the HI adsorbate on the Ru(0001) slab with a pre-existing adlayer of 1.9 Cp rings/nm² (cell cross-section 1.59 nm^2) was studied in r²SCAN+rVV10//rev-vdW-DF2 (remark: the same calculation in rev-vdW-DF2 missed its lab check on clean surfaces; an adsorbed state may be short-lived; the clean surface's cell may differ in width), where its change in adsorption energy from the clean surface (positive if weaker) equals 0.06 eV.
Mo((CH3)3CN)2Cl2 adsorbed on Mo(110) precovered with 11.4 Si per nm² (cell cross-section 1.75 nm^2) was studied in rev-vdW-DF2 (remark: this method missed its lab check on clean surfaces; the surface itself rearranges; an adsorbed state may be short-lived; it may split as it lands; the clean surface was searched harder than the layer), where its change in adsorption energy from the clean surface (positive if weaker) equals 3.00 eV.
EtCp adsorbed on Ni/Si-terminated NiSi(111) precovered with 1.3 (EtCp) per nm² (cell cross-section 1.54 nm^2) was studied in rev-vdW-DF2 (remark: this method missed its lab check on clean surfaces; the clean surface's cell may differ in width), where its change in adsorption energy from the clean surface (positive if weaker) equals 0.18 eV.
TiBr$_{4}$ adsorbed on the Si-terminated (111) face of C54-type TiSi$_{2}$ after preadsorption of 17.6 H atoms per nm² (cell cross-section 1.36 nm^2) was studied in optB88-vdW//rev-vdW-DF2 (remark: the same calculation in rev-vdW-DF2 missed its lab check on clean surfaces; the surface itself rearranges; an adsorbed state may be short-lived; the layer has a lower arrangement that the search missed; the search may have missed a lower arrangement of the layer; may include a further rebuilding of the surface; it binds differently on the clean surface), where its change in adsorption energy from the clean surface (positive if weaker) equals 0.34 eV.
SiCl$_{4}$ adsorbed on Si-terminated CoSi$_{2}$(111) precovered with 1.3 iPr-amd per nm² (1.49 nm² cell, iPr-amd: N,N'-diisopropylacetamidinate) was studied in optB88-vdW//rev-vdW-DF2 (remark: the same calculation in rev-vdW-DF2 missed its lab check on clean surfaces; the clean surface's cell may differ in width), where its change in adsorption energy from the clean surface (positive if weaker) equals -0.13 eV.
Within RPBE//rev-vdW-DF2, SiH2I2 adsorbed on Si-terminated MnP-type RhSi(011) (axes b < a < c) precovered with 4.4 CH2CHCH2 per nm² (cell cross-section 1.58 nm^2) (remark: the same calculation in rev-vdW-DF2 missed its lab check on clean surfaces; an adsorbed state may be short-lived; it may split as it lands; it binds differently on the clean surface) is found to have a change in adsorption energy from the clean surface (positive if weaker) of -0.04 eV.
Within RPBE//rev-vdW-DF2, H$_{2}$ on the Si-terminated PtSi(011) surface (axes b < a < c) with a precoverage of 12.7 Pt per nm² (cell cross-section 1.58 nm^2) (remark: the same calculation in rev-vdW-DF2 missed its lab check on clean surfaces; the surface itself rearranges; the layer rearranges into a lower form than its reference; it may split as it lands; an adsorbed state may be short-lived; the layer is metastable; it binds differently on the clean surface) is found to have a change in adsorption energy from the clean surface (positive if weaker) of 0.09 eV.
Within r²SCAN+rVV10//rev-vdW-DF2, SiH$_{3}$SiH$_{2}$ on the Si-terminated (110) surface of Mo$_{3}$Si precovered with 5.9 I/nm² (cell cross-section 1.35 nm^2) (remark: the same calculation in rev-vdW-DF2 missed its lab check on clean surfaces; an adsorbate has partly split) is found to have a change in adsorption energy from the clean surface (positive if weaker) of 2.09 eV.
AlH(CH3)2 adsorbed on Al/Sc-terminated Al3Sc(111) precovered with 8.6 CH3 per nm² (1.16 nm² cell) was studied in optB88-vdW//rev-vdW-DF2 (remark: the same calculation in rev-vdW-DF2 missed its lab check on clean surfaces; an adsorbed state may be short-lived; it binds differently on the clean surface), where its change in adsorption energy from the clean surface (positive if weaker) equals 0.87 eV.
Ir(CH2CHCH2)(CH2CCH2) adsorbed on Si-terminated IrSi(011) (axes b < a < c) precovered with 15.3 Si per nm² (1.57 nm² cell) was studied in rev-vdW-DF2 (remark: this method missed its lab check on clean surfaces; the surface itself rearranges; the layer is metastable; it binds differently on the clean surface), where its change in adsorption energy from the clean surface (positive if weaker) equals -0.59 eV.
Within RPBE//rev-vdW-DF2, MoO$_{2}$Br$_{2}$ adsorbate on tetragonal MoSi$_{2}$(112) (Si termination) precovered with CH$_{3}$ at 6.5 nm⁻² (cell cross-section 1.24 nm^2) (remark: the same calculation in rev-vdW-DF2 missed its lab check on clean surfaces; the surface itself rearranges; the layer rearranges into a higher form than its reference, and a lower one may exist; it may split as it lands; an adsorbed state may be short-lived; the layer has a lower arrangement that the search missed; may include a further rebuilding of the surface) is found to have a change in adsorption energy from the clean surface (positive if weaker) of 2.69 eV.
NH$_{2}$NH(ad) on a Rh(211) slab preloaded with 1.7 C5H4Et groups per nm² (cell cross-section 1.78 nm^2) was studied in RPBE//rev-vdW-DF2 (remark: the same calculation in rev-vdW-DF2 missed its lab check on clean surfaces; the clean surface was searched harder than the layer; the clean surface's cell may differ in width), where its change in adsorption energy from the clean surface (positive if weaker) equals 0.11 eV.
SiH$_{3}$CH$_{3}$ adsorbate on RuSi(110) in the CsCl structure, terminated by both Ru and Si, carrying 14.4 preadsorbed Si per nm² (cell cross-section 0.97 nm^2) was studied in rev-vdW-DF2 (remark: this method missed its lab check on clean surfaces; it may split as it lands; it binds differently on the clean surface), where its change in adsorption energy from the clean surface (positive if weaker) equals 1.35 eV.
Ir(hfac)(CO)2 adsorbed on Ir(211) precovered with 7.7 CO per nm² (1.82 nm² cell, hfac: hexafluoroacetylacetonate) was studied in r²SCAN+rVV10//rev-vdW-DF2 (remark: the same calculation in rev-vdW-DF2 missed its lab check on clean surfaces; it may split as it lands; an adsorbed state may be short-lived), where its change in adsorption energy from the clean surface (positive if weaker) equals 2.79 eV.
Al(CH3CH(CH2)CH3)3 adsorbed on Al/Ni-terminated NiAl(110) precovered with 3.0 (EtCp) per nm² (cell cross-section 1.64 nm^2) was studied in rev-vdW-DF2 (remark: this method missed its lab check on clean surfaces; an adsorbed state may be short-lived; it binds differently on the clean surface), where its change in adsorption energy from the clean surface (positive if weaker) equals 0.38 eV.
SiH4 adsorbed on Si-terminated TaSi2(10-12) precovered with 7.9 Br per nm² (1.53 nm² cell) was studied in optB88-vdW//rev-vdW-DF2 (remark: the same calculation in rev-vdW-DF2 missed its lab check on clean surfaces; the surface itself rearranges; it may split as it lands; an adsorbed state may be short-lived; the layer has a lower arrangement that the search missed; may include a further rebuilding of the surface; the clean surface was searched harder than the layer; it binds differently on the clean surface), where its change in adsorption energy from the clean surface (positive if weaker) equals 0.37 eV.